Simulation summary

r2SCAN predicts that Sr₂Si₃ in Cmcm ((001) in-plane biaxial strain of +2.4%) has a longest distance from Si to its first shell of neighbours of 2.441 Å and a strain normal to the (001) plane of -1.259 %. r2SCAN predicts that GeSi₄C in Imm2 has a longest distance from Si to its first shell of neighbours of 2.398 Å. HSE06 predicts that Zn₂SiO₄-V ((001) in-plane biaxial strain of -1.5%) has a longest distance from Si to its first shell of neighbours of 1.686 Å and a strain normal to the (001) plane of 2.027 %. r2SCAN predicts that Sn₂Si₄GeC in Pm (at p = 1.5 GPa) has a longest distance from Si to its first shell of neighbours of 2.617 Å and a change in volume of -1.727 %. HSE06+D3 predicts that GeH3BCl5NSi in P21/m (at 2 GPa) has a longest distance from Si to its first shell of neighbours of 1.703 Å and a change in volume of -16.30 %. r2SCAN predicts that NbPdSi in Pnma (+1% axial strain in the [100] direction) has a longest distance from Si to its first shell of neighbours of 2.756 Å and a mean transverse strain of -0.322 %. r2SCAN predicts that ordered Sn₀.₂₅Si₀.₇₅O₂ in Immm (-0.75% axial strain in the [100] direction) has a longest distance from Si to its first shell of neighbours of 1.973 Å and a mean transverse strain of 0.243 %. PBEsol predicts that ordered FeCo₂Si₁.₅Ge₀.₅ in Pmm2 (-1% axial strain in the [001] direction) has a longest distance from Si to its first shell of neighbours of 2.551 Å and a mean transverse strain of 0.258 %. PBEsol gives SnGe₄Si₇ in Cm ((010) in-plane biaxial strain of -1%) a longest distance from Si to its first shell of neighbours of 2.537 Å and a strain normal to the (010) plane of 0.506 %. HSE06 gives SiO₂ in P1 (+2% axial strain in the [100] direction) a longest distance from Si to its first shell of neighbours of 1.636 Å and a mean transverse strain of -0.419 %. HSE06 predicts that orthorhombic BeSiN2 in Pna21 (+1.5% biaxial strain in the (001) plane) has a longest distance from Si to its first shell of neighbours of 1.752 Å and a strain normal to the (001) plane of -0.459 %. r2SCAN predicts that Zr₃Ni₄Ge₂Si₂ in Immm has a longest distance from Si to its first shell of neighbours of 2.365 Å.